formula  space group  system  method  result
cubic Li6CoF8  Fm-3m, cubic  -  hybrid DFT (HSE06)  calculated lowest direct bandgap 5.04 eV
orthorhombic ordered Ag2Te0.5S0.5  Imma, orthorhombic  -  DFT (r2SCAN)  opaque-surface solar absorptance α_sol 66 %; VLT (10 nm film) 53 %; width of the energy range where the principal components of Re ε differ in sign 0.00 eV; mean ε2 over 800–2500 nm (interband only, no Drude term) 7.6
orthorhombic In3Se2  Fdd2, orthorhombic  -  r2SCAN+rVV10  closest In–Se contact distance 2.80 Å
tetragonal MnTiN2  I41/amd, tetragonal  -  DFT (r2SCAN)  average Bader volume per Mn atom 8.2 Å³; average Bader volume per Ti atom 7.5 Å³; average Bader volume per N atom 11.2 Å³
monoclinic Ba2YFeO5  P21/c, monoclinic  -  r2SCAN+U  energy offset ΔE to the next same-spin valence band 0.00 eV
Ca6Al2N  I4/mmm  -  DFT (r2SCAN)  average Bader volume per Ca atom 17.1 Å³; average Bader volume per Al atom 57.9 Å³; average Bader volume per N atom 19.1 Å³
orthorhombic CdCrSnS4  Imma, orthorhombic  -  DFT (r2SCAN)  magnetisation μ0M 0.18 T; DOS spin polarization at EF 29 %
orthorhombic PtCu2Au  Pmmm, orthorhombic  -  DFT (r2SCAN)  Pt 5d partial density of states at the Fermi level per eV per Pt atom 0.31; Cu 3d partial density of states at the Fermi level per eV per Cu atom 0.15; Au 5d partial density of states at the Fermi level per eV per Au atom 0.056
tetragonal CaRhSn3  I4mm, tetragonal  -  DFT (r2SCAN)  ε1 at 633 nm -0.63; imaginary dielectric function ε2(633 nm) 18
orthorhombic CaRu2B6  Immm, orthorhombic  -  DFT (r2SCAN)  average Bader volume per Ca atom 11.8 Å³; average Bader volume per Ru atom 13.7 Å³; average Bader volume per B atom 8.3 Å³
V3Rh3Pt2  Pmmm  -  DFT (r2SCAN)  number of 3d electrons per vanadium atom in filled states 3.8; occupied V 3d band centre relative to EF -2.15 eV; number of 4d electrons per rhodium atom in filled states 8.2; occupied Rh 4d band centre relative to EF -3.14 eV; number of 5d electrons per platinum atom in filled states 8.8; occupied Pt 5d band centre relative to EF -4.32 eV
triclinic MgV5O10  P1, triclinic  -  r2SCAN+U shifted to the HSE06 gap  refractive index (589 nm, 48° from c) 2.03; refractive index at 589 nm in a direction 23° from the b axis 2.49; refractive index (589 nm, 47° from c) 2.72
monoclinic Pd2AgS  P21/c, monoclinic  -  DFT (r2SCAN)  number of 4d electrons per palladium atom in filled states 9.2; occupied Pd 4d band centre relative to EF -2.72 eV; number of 4d electrons per silver atom in filled states 9.9; occupied Ag 4d band centre relative to EF -4.24 eV; number of 3p electrons per sulfur atom in filled states 4.4; occupied S 3p band centre relative to EF -4.83 eV
orthorhombic YRuGa4  Pmma, orthorhombic  99Ru Mössbauer spectrum  DFT (r2SCAN)  δ(Ru) relative to metallic Ru -0.35 mm/s; Mössbauer quadrupole coupling of ruthenium 0.10 mm/s; Ru-site Vzz 1.23 ×10²¹ V/m²; Ru-site field-gradient asymmetry parameter 0.05
tetragonal MnZnSn4  I4/mcm, tetragonal  -  DFT (r2SCAN)  E_f 0.10 eV per atom
tetragonal BaSr2Ga  I4/mmm, tetragonal  -  DFT (r2SCAN)  stiffness coefficient c11 32.7 GPa; stiffness coefficient c12 9.4 GPa; stiffness coefficient c13 10.4 GPa; stiffness coefficient c33 24.2 GPa; stiffness coefficient c44 10.9 GPa; stiffness coefficient c66 14.2 GPa